Calculated properties

The etch step (*Si)3Si(CH3) + H2O(g) → (*Si)2Si(CH3)(OH) + *SiH (H2O breaking the Si-Si back bond) on CH3-functionalized silicon (111) with a single Si-CH3 bond at each outermost atom (1.15 nm² slab model) was studied in RPBE//r2SCAN+rVV10 (remark: not checked against measurements), where its adsorption energy ΔE_ads of the unreacted species (more negative = more strongly bound) equals 0.03 eV and its relative energy of the product (separated reactants = 0) equals 1.58 eV. The etch step (*O)2SiF2 + H2O(g) → (*O)SiF2(OH) + *OH (H2O breaking the Si-O back bond; once the site has reacted with 1 HF) on amorphous SiO2 (4.1 OH/nm²) (initial bond lengths at one Si site: Si–F 1.57 and 1.57 Å, Si–O 1.61 and 1.61 Å, cell area 1.45 nm²) was studied in r2SCAN+rVV10 (remark: not checked against measurements; one patch of a glass that a learned potential made; one site of one small amorphous model; the surface is metastable, as it has a lower form), where its adsorption energy E_ads prior to reaction, with negative values for exothermic adsorption equals -0.80 eV, its energy of reaction, separated reactants to product equals -0.41 eV and its ΔE_rxn (separated reactants → product, most favourable site found) equals -0.57 eV. Within RPBE//r2SCAN+rVV10, the etch step (*Ge)2(*SiH)GeH + HF(g) → (*Ge)(*SiH)GeHF + *GeH (HF breaking the Ge-Ge back bond) on Si0.5Ge0.5(100)-(2×1), with one H on each dimer atom (A = 1.22 nm² per surface cell) (remark: not checked against measurements; one random arrangement of the alloy) is found to have an adsorption energy E_ads prior to reaction, with negative values for exothermic adsorption of 0.05 eV and an energy of reaction, separated reactants to product of 0.60 eV.